Computed values

Compound	Space group	Case	Method	N(E) within ~0.4 eV of EF [states/eV per atom]
GeMoSi3W	Cmcm	Ga at the Ge position, 16.7% Ga doping	OFR2	0.195
MoTaW2	F-43m	neutral Mo vacancy, supercell size: 32 atoms	TM	0.566